Simulation summary

[PBEsol] Cu7Zn2 intermetallic [P-62m], (10-10) surface plane, 12.0 Å film: work function Φ = 4.79 eV
[MS-B86bl] Cu3Sn intermetallic [Pm-3m], (111) surface plane, 11.0 Å film: work function Φ = 4.36 eV
[PBEsol] TiRhSi [Pnma], (100) surface, 9.3 Å film: work function Φ = 3.49 eV
[PBEsol] TiTa2Ru4Al [R-3m], (11-20) surface, 10.9 Å film: work function Φ = 4.71 eV
[rev-vdW-DF2] YPd2Au8 intermetallic, (100)-oriented film, about 7 Å thick (on the ordered crystal's own axes), with Ag for the outermost Au: work function Φ = 4.86 eV
[HSE06] SrZn3 intermetallic [R-3m], (11-20) surface plane, 6.5 Å film: work function Φ = 3.49 eV
[r²SCAN+rVV10] HfCoNiGa intermetallic [F-43m], (110) surface plane, 4.2 Å film: work function Φ = 4.05 eV
[PBEsol] Mg2AuAg intermetallic, (110)-oriented film, about 9 Å thick, with Cu for the outermost Ag: work function Φ = 3.97 eV
[r2SCAN] copper indium silicide (Cu2InSi) [P21/m], (001) surface plane, 12.5 Å film: work function Φ = 3.89 eV
[PBEsol] Sc3NiAl3Si2 [P-62m], (10-10) surface, 22.7 Å film: work function Φ = 3.46 eV
[r2SCAN] hafnium nickel phosphide (HfNi4P2) [P42/mnm], (001) surface plane, 5.3 Å film: work function Φ = 4.54 eV
[HISS] Zr3NbPd2 intermetallic, (110)-oriented film, about 10 Å thick ({110} on the underlying cubic axes), with Ni for the outermost Pd: work function Φ = 3.86 eV
[AM05] La2Zn2In [P4/mbm], (100) surface, 14.4 Å film: work function Φ = 2.08 eV
[HSE06] TaMo10 intermetallic [C2/m], (110) surface plane, 4.1 Å film: work function Φ = 4.01 eV
[PBEsol] strontium indium phosphide (SrInP) [Pnma], (100) surface plane, 14.8 Å film: work function Φ = 4.00 eV
[LDA] gold bismuth arsenide (AuBi2As), (11-20)-oriented film, about 10 Å thick (on the ordered crystal's own axes), with Ni for the outermost Au: work function Φ = 4.44 eV
[BEEF-vdW] Sb3Se4 [C2/m], two-dimensional (2D) nanosheet, 2 layers: work function Φ = 4.88 eV
[WC] scandium indium oxide (Sc4In2O) [I4/mmm], (001) surface plane, 22.6 Å film: work function Φ = 3.56 eV
[mBEEF] CaYAuSn [F-43m], (110) surface, 12.9 Å film: work function Φ = 3.49 eV
[optB86b-vdW] ordered SnS0.25Se1.75, bismuth on the selenium site (site 7 of 7) in a sheet, 1 in 21 (remark: doubtful): work function Φ = 5.73 eV
[HISS] scandium indium nitride (Sc6In2N) [Fm-3m], (111) surface plane, 15.4 Å film: work function Φ = 4.02 eV
[HSE06] Mg3PtPd intermetallic [Cmcm], (010) surface plane, 15.9 Å film: work function Φ = 2.71 eV
[HISS] yttrium zirconium arsenide (YZrAs), (100)-oriented film, about 8 Å thick (on the ordered crystal's own axes): work function Φ = 3.69 eV
[HSE06] Ti4Nb3 intermetallic [I4/mmm], (110) surface plane, 11.5 Å film: work function Φ = 4.59 eV